Computed values

| crystal | symmetry | functional | result | lab value |
|---|---|---|---|---|
| monoclinic Cs7SbTe2 | P2/m | r2SCAN+rVV10 | density 4.04 g/cm³; energy above competing phases 28 meV/atom; cohesive energy 2.28 eV/atom | - |
| tetragonal Re2Au5Al2Si2 | I4/mmm | r2SCAN meta-GGA | density 14.49 g/cm³; energy above competing phases 6 meV/atom; cohesive energy 4.74 eV/atom; states at Fermi level 0.19 per eV per atom | - |
| monoclinic NiW4S8 | P2_1/m | r2SCAN meta-GGA | density 7.50 g/cm³; energy above competing phases 66 meV/atom; cohesive energy 5.40 eV/atom | - |
| Tl2Si2Se5 | Cmcm | r2SCAN meta-GGA | density 5.13 g/cm³; energy above competing phases 13 meV/atom; cohesive energy 3.46 eV/atom | - |
| triclinic Pa2U2Hf5P10 | P-1 | r2SCAN meta-GGA | density 9.04 g/cm³; energy above competing phases 35 meV/atom; cohesive energy 6.07 eV/atom; states at Fermi level 0.45 per eV per atom | - |
| triclinic K7SrAl8O15N | P-1 | r2SCAN meta-GGA | density 3.03 g/cm³; energy above competing phases 34 meV/atom; cohesive energy 5.33 eV/atom | - |
| brannerite-type CeTi2O6 | - | r2SCAN+rVV10 | density 4.97 g/cm³; energy above competing phases 14 meV/atom; cohesive energy 6.97 eV/atom | - |
| hexagonal ordered Sc1.5Al0.5N | P6_3/mmc | r2SCAN+rVV10 | density 3.64 g/cm³; energy above competing phases 60 meV/atom; cohesive energy 5.95 eV/atom; states at Fermi level 0.35 per eV per atom | - |
| monoclinic Zr4Ti2SnTcSe16 | C2/m | r2SCAN+rVV10 | density 5.48 g/cm³; energy above competing phases 70 meV/atom; cohesive energy 4.78 eV/atom | - |
| TlCu31O48 | R3 | r2SCAN+U | density 6.39 g/cm³; energy above competing phases 178 meV/atom | - |
| Tm2Ge2O7 | P41212 | HSE06 hybrid DFT | density 7.11 g/cm³; energy above competing phases -43 meV/atom | - |
| triclinic La4InAlTiTa4O20 | P-1 | r2SCAN meta-GGA | density 6.36 g/cm³; cohesive energy 6.98 eV/atom | - |
| Zr2Be4H3 | P6/mmm | r2SCAN meta-GGA | density 4.46 g/cm³; energy above competing phases 119 meV/atom; cohesive energy 4.06 eV/atom; states at Fermi level 0.18 per eV per atom | - |
| Li2Cu4Cd4ZnIn4GeSe16 | Pmm2 | r2SCAN+rVV10 | density 5.39 g/cm³; energy above competing phases 37 meV/atom; cohesive energy 3.29 eV/atom | - |
| Si2O3Cl2 | R-3 | r2SCAN+rVV10 | density 2.18 g/cm³; energy above competing phases 15 meV/atom; cohesive energy 5.46 eV/atom | - |
| monoclinic AgCuO2 | C2/m | r2SCAN meta-GGA | density 6.79 g/cm³; energy above competing phases 34 meV/atom; cohesive energy 3.59 eV/atom; states at Fermi level 0.19 per eV per atom | - |
| CrC | Fm-3m | r2SCAN meta-GGA | density 6.00 g/cm³; energy above competing phases 103 meV/atom; cohesive energy 5.45 eV/atom; states at Fermi level 0.43 per eV per atom | - |
| triclinic Ba4Fe3Ti(SO4)8 | P-1 | r2SCAN+U | density 3.84 g/cm³; energy above competing phases 56 meV/atom | - |
| hexagonal Sr3SnO | P6_3/mmc | r2SCAN meta-GGA | density 4.72 g/cm³; energy above competing phases 33 meV/atom; cohesive energy 3.95 eV/atom | Sr3SnO (perovskite type, Pm-3m): density 4.78 g/cm³ |
| monoclinic Sr13Nb4O23 | C2 | r2SCAN meta-GGA | density 5.05 g/cm³; energy above competing phases 40 meV/atom; cohesive energy 5.96 eV/atom | - |
| Sm3Y2Pt2Pb | Cmcm | r2SCAN meta-GGA | density 9.51 g/cm³; energy above competing phases 93 meV/atom; states at Fermi level 0.87 per eV per atom | - |
| orthorhombic CsAgZrS3 | Cmcm | r2SCAN meta-GGA | density 4.62 g/cm³; energy above competing phases 37 meV/atom; cohesive energy 4.37 eV/atom | - |
| cubic Lu3Ga5O12 | Ia-3d | r2SCAN meta-GGA | density 7.85 g/cm³; energy above competing phases -24 meV/atom; cohesive energy 5.85 eV/atom | - |
| monoclinic K3Mo4O12 | C2/m | r2SCAN+U | density 3.35 g/cm³; energy above competing phases 20 meV/atom | - |